Simulation summary

Crystal, Space group, Functional, Result, expt.
cubic perovskite EuCsF3, -, r2SCAN+rVV10, mass density 5.31 g/cc; formation energy ΔEcp relative to the most competing phases 34 meV/atom; atomization energy per atom 4.79 eV atom⁻¹; N(EF) 0.18 per eV per atom, -
Zn2Au3Fe, "P-3m1, No. 164", GGA-PBE, mass density 13.53 g/cc; formation energy ΔEcp relative to the most competing phases 84 meV/atom; atomization energy per atom 2.79 eV atom⁻¹; N(EF) 0.44 per eV per atom, -
Cr(OH)Cl2·H2O, "Cm, No. 8", r2SCAN+U+rVV10, mass density 2.54 g/cc, -
SbAs3Se4F6, "P21/m, No. 11", r2SCAN+D4, mass density 4.20 g/cc; formation energy ΔEcp relative to the most competing phases 59 meV/atom, -
ReTiRa2O6, "Cmm2, No. 35", r2SCAN+U, mass density 9.60 g/cc, -
3R-molybdenum diselenide, -, r2SCAN+D4, mass density 6.76 g/cc; formation energy ΔEcp relative to the most competing phases -237 meV/atom, "MoSe2 (2H, P63/mmc): density = 6.9 g/cm³"
CeAsS, "P4/nmm, No. 129", GGA-PBE, mass density 6.22 g/cc; formation energy ΔEcp relative to the most competing phases -106 meV/atom; atomization energy per atom 5.04 eV atom⁻¹; N(EF) 2.26 per eV per atom, -
cobalt orthoborate kotoite, -, r2SCAN+U, mass density 4.66 g/cc; formation energy ΔEcp relative to the most competing phases 10 meV/atom, -
NbAg2RbS4, "C2/m, No. 12", r²SCAN, mass density 3.99 g/cc; formation energy ΔEcp relative to the most competing phases 43 meV/atom; atomization energy per atom 3.93 eV atom⁻¹, -
gallium trichloride (GaCl3), "C2/m, No. 12", rev-vdW-DF2, mass density 2.51 g/cc, GaCl3 (phase not stated): density = 2.47 g/cm³ (298 K)
zinc thioaluminate (ZnAl2S4), "I-4, No. 82", r2SCAN+rVV10, mass density 2.86 g/cc; formation energy ΔEcp relative to the most competing phases 21 meV/atom; atomization energy per atom 4.27 eV atom⁻¹, "ZnAl2S4 (wurtzite, P63mc): density = 2.65 g/cm³ (experimental density)"
YCa2F7, "C2/c, No. 15", GGA-PBEsol, mass density 3.98 g/cc, -
scandium oxychloride (ScOCl), "R-3m, No. 166", r2SCAN+rVV10, mass density 3.29 g/cc; formation energy ΔEcp relative to the most competing phases -55 meV/atom; atomization energy per atom 6.14 eV atom⁻¹, -
cesium thallium trichloride (CsTlCl3), "R-3, No. 148", r2SCAN+rVV10, mass density 4.40 g/cc; atomization energy per atom 3.03 eV atom⁻¹, -
Bi2AgO2I3, "P21/m, No. 11", r2SCAN+rVV10, mass density 7.18 g/cc; formation energy ΔEcp relative to the most competing phases 39 meV/atom; atomization energy per atom 3.14 eV atom⁻¹; N(EF) 0.04 per eV per atom, -
Ca2SrN2, "P-3m1, No. 164", GGA-PBEsol, mass density 3.60 g/cc, -